First-principles data

## elementary step CH3CH(CH)NC(CH3)NCH(CH3)CH3* + O* → CH3CH(CH)NC(CH3)NCH(CH2)CH3* + OH* on Co(0001)
r2SCAN+rVV10//rev-vdW-DF2 results
remark: the same calculation in rev-vdW-DF2 missed its lab check; its magnetic state may differ from rev-vdW-DF2's
activation barrier from the separately adsorbed reactants: 1.13 eV

## reaction Ti(N(CH3)2)3(Cp)* + H* → Ti(N(CH3)2)2(Cp)* + HN(CH3)2* on Al-terminated γ-TiAl(110)
r2SCAN+rVV10//rev-vdW-DF2 results
remark: the same calculation in rev-vdW-DF2 missed its lab check; only an estimate, as no saddle converged; the slab's lower magnetic state isn't used
activation barrier from the separately adsorbed reactants: 1.35 eV

## surface reaction TaF* + H* → Ta* + HF* on the Si-terminated TaSi2(10-12) surface
RPBE//rev-vdW-DF2 results
remark: only an estimate, as no saddle converged; the top lies below the separated reactants or products
activation barrier from the separately adsorbed reactants: 2.45 eV

## the reaction CH3NC(CH3)NCH* + O* → CH3NC(CH3)NC* + OH* on Ru(10-15)
RPBE//rev-vdW-DF2 results
activation barrier from the separately adsorbed reactants: 1.12 eV

## elementary step Mo(CH2CHCH2)* + O* → Mo(CH2CCH2)* + OH* on Mo(321)
RPBE//rev-vdW-DF2 results
activation barrier from the separately adsorbed reactants: 1.65 eV

## the reaction cod* + O* → cyclo[CCH2CH2CHCHCH2CH2CH]* + OH* on Ir(211), cod: 1,5-cyclooctadiene
r2SCAN+rVV10//rev-vdW-DF2 results
remark: the same calculation in rev-vdW-DF2 missed its lab check
activation barrier from the separately adsorbed reactants: 1.70 eV

## RhCl(CO)2* + Si* → Rh(CO)2* + SiCl* on Rh(111) (9.9 Si/nm² precoverage), 1.01 nm² cell
rev-vdW-DF2 results
remark: this method missed its lab check on clean surfaces' barriers; a pose with a barely broken bond is lower; an adsorbed state may be short-lived; it may split as it lands; the surface itself rearranges; the path may rise further; only an estimate, as no saddle converged
activation barrier from the separately adsorbed reactants: 0.01 eV

## elementary step WBr5(ads) + H(ads) → WBr4(ads) + HBr(ads) on tetragonal WSi2(112) with Si termination
RPBE//rev-vdW-DF2 results
activation barrier from the separately adsorbed reactants: 2.02 eV

## the reaction NH3* + F* → NH2* + HF* on Mo/N-terminated β-Mo2N(001)
r2SCAN+rVV10//rev-vdW-DF2 results
remark: the same calculation in rev-vdW-DF2 missed its lab check; the program warned about an electronic state; a lower minimum lies just before the saddle
activation barrier from the separately adsorbed reactants: 1.29 eV

## step CoCl* + H* ⟶ HCl* + Co* on the mixed Co/Si-terminated CoSi(100) slab
RPBE//rev-vdW-DF2 results
remark: the saddle is mainly another motion than the bond's breaking
activation barrier from the separately adsorbed reactants: 1.70 eV

## the reaction TiBr* + H* → Ti* + HBr* on Si-terminated C49-TiSi2(021) (axes a < c < b)
optB88-vdW//rev-vdW-DF2 results
remark: the same calculation in rev-vdW-DF2 missed its lab check; only an estimate, as no saddle converged
activation barrier from the separately adsorbed reactants: 2.46 eV

## the reaction CH3CH(CH3)NC(CH3)O* + O* → CH3C(CH3)NC(CH3)O* + OH* on Cu(111)
r2SCAN+rVV10//rev-vdW-DF2 results
remark: the same calculation in rev-vdW-DF2 missed its lab check
activation barrier from the separately adsorbed reactants: 1.12 eV